Calculated properties

When the band of the O-H stretch of weakly hydrogen-bonded OH bonded to Si (the higher in wavenumber of 2 such; 2 modes per cell) at the reacting site before the step O-H* + SiMe3(NC4H8) → O-SiMe2(NC4H8)* + CH4 on (101) surface of α-cristobalite SiO₂ with 4.9 Q³ silanols/nm² (cell covering 1.6 square nanometres) is calculated with r²SCAN+rVV10 (remark: not checked against measurements), the infrared intensity (per cell, field normal to the surface) is 8.4 km/mol.